Calculated properties

GGA-PBEsol gives wurtzite SiGe [P63mc] (-1.5% uniaxial strain along [1-100]) a mean lateral strain ε_lat of 0.283 %.
GGA-PBEsol gives CHf₂N₂Zr [P3̄m1, No. 164] (under uniaxial strain of +3% in the [0001] direction) a mean lateral strain ε_lat of -0.744 %.
GGA-PBE gives C₅Ti₄W [R3̄m, No. 166] (under uniaxial strain of +1.2% in the [0001] direction) a mean lateral strain ε_lat of -0.258 %.
GGA-PBE gives ordered TaW₀.₅Mo₁.₅C₃ [Cm, No. 8] (under uniaxial strain of +3% in the [001] direction) a mean lateral strain ε_lat of -0.737 %.
GGA-PBE gives ordered Ba₀.₅Sr₀.₅HfO₃ [P4/mmm, No. 123] (under uniaxial strain of -1% in the [110] direction) (remark: doubtful: the cells may differ in a second way, such as a distortion that only some of them made, so their differences needn't come from the stated change) a mean lateral strain ε_lat of 0.189 %.
GGA-PBEsol predicts that Co₉Mg₅P₇ [P6̄, No. 174] (under uniaxial strain of +2% in the [0001] direction) has a mean lateral strain ε_lat of -0.585 %.
rev-vdW-DF2 predicts that C₂PbSi₂Sn [P3m1, No. 156] (under uniaxial strain of -1.2% in the [0001] direction) has a mean lateral strain ε_lat of 0.052 %.
GGA-PBE predicts that AsGa₅InP₅ [P3m1, No. 156] (under uniaxial strain of +1% in the [0001] direction) has a mean lateral strain ε_lat of -0.178 %.
GGA-PBEsol gives B20 CoSi (under uniaxial strain of -4.5% in the [110] direction) (remark: doubtful) a mean lateral strain ε_lat of 1.368 %.
GGA-PBE gives N₂NbV [P3m1, No. 156] (under uniaxial strain of +2% in the [11̄00] direction) a mean lateral strain ε_lat of -0.738 %.
GGA-PBEsol gives Ge₂Si [P3m1, No. 156] (under uniaxial strain of +1.5% in the [112̄0] direction) a mean lateral strain ε_lat of -0.312 %.
PBE+D3(BJ) gives HfSeTe [P3m1, No. 156] (under uniaxial strain of +3% in the [11̄00] direction) a mean lateral strain ε_lat of -0.543 %.
GGA-PBEsol gives AlInO₃ [R32, No. 155] (under uniaxial strain of +2.25% in the [0001] direction) a mean lateral strain ε_lat of -0.507 %.
GGA-PBEsol gives NaPd₁₀Y [P6/mmm, No. 191] (under uniaxial strain of +1.6% in the [0001] direction) a mean lateral strain ε_lat of -0.467 %.
GGA-PBE gives ordered TlIn₀.₅Ga₀.₅Se₂ [I4̄2m, No. 121] (under uniaxial strain of +3% in the [001] direction) a mean lateral strain ε_lat of -0.664 %.
GGA-PBE gives BaOPbS [R3m, No. 160] (under uniaxial strain of +2% in the [0001] direction) a mean lateral strain ε_lat of -0.496 %.
GGA-PBE gives δ′-NNb (under uniaxial strain of -1% in the [0001] direction) a mean lateral strain ε_lat of 0.211 %.
PBE+D3(BJ) gives Pt₂Se₆Zr [P3̄m1, No. 164] (under uniaxial strain of -2% in the [11̄00] direction) a mean lateral strain ε_lat of 0.655 %.
GGA-PBEsol predicts that Bi₃Sr₅ [P6₃/mcm, No. 193] (under uniaxial strain of +1.5% in the [11̄00] direction) has a mean lateral strain ε_lat of -0.353 %.
PBE+D3(BJ) gives t-Se (under uniaxial strain of -1.5% in the [11̄00] direction) a mean lateral strain ε_lat of 0.378 %.
PBE+D3(BJ) predicts that ordered In₀.₇₅Ga₀.₂₅Se [P3m1, No. 156] (under uniaxial strain of +2% in the [112̄0] direction) has a mean lateral strain ε_lat of -0.511 %.
r²SCAN predicts that ordered In₀.₅Ga₀.₅P₀.₇₅As₀.₂₅ [R3m, No. 160] (under uniaxial strain of +3% in the [0001] direction) has a mean lateral strain ε_lat of -0.598 %.
GGA-PBEsol predicts that Mg3ZnSn2O8 [R-3m] (+1.6% uniaxial strain along [0001]) has a mean lateral strain ε_lat of -0.398 %.
rev-vdW-DF2 gives CPbSnTe [R3m, No. 160] (under uniaxial strain of +3% in the [112̄0] direction) a mean lateral strain ε_lat of -1.123 %.
GGA-PBEsol predicts that ordered YIn₀.₅Ga₀.₅O₃ [P6̄m2, No. 187] (under uniaxial strain of -1% in the [11̄00] direction) has a mean lateral strain ε_lat of 0.354 %.
GGA-PBEsol predicts that ordered Cd₀.₆Zn₀.₄S₀.₆Se₀.₄ [R3m, No. 160] (under uniaxial strain of -1.5% in the [11̄00] direction) has a mean lateral strain ε_lat of 0.511 %.
GGA-PBEsol predicts that GeMnO₃ ilmenite (under uniaxial strain of +2% in the [0001] direction) has a mean lateral strain ε_lat of -0.485 %.
GGA-PBEsol predicts that NiAgCu4Al2 [R3m] (-0.8% uniaxial strain along [11-20]) has a mean lateral strain ε_lat of 0.411 %.
rev-vdW-DF2 gives ordered W₀.₂₅Mo₀.₇₅Te₂ [P6̄m2, No. 187] (under uniaxial strain of +2% in the [0001] direction) a mean lateral strain ε_lat of -0.124 %.
PBE+D3(BJ) predicts that MoReS₂Se₂ [Cm, No. 8] (under uniaxial strain of -2.4% in the [010] direction) (remark: doubtful: the cells may differ in a second way, such as a distortion that only some of them made, so their differences needn't come from the stated change) has a mean lateral strain ε_lat of 0.418 %.
GGA-PBEsol gives hexagonal NiTe (under uniaxial strain of -2% in the [0001] direction) a mean lateral strain ε_lat of 0.591 %.
GGA-PBEsol gives ordered Mg₀.₅Cd₀.₅S₀.₅Se₀.₅ [P3m1, No. 156] (under uniaxial strain of +1.2% in the [112̄0] direction) a mean lateral strain ε_lat of -0.443 %.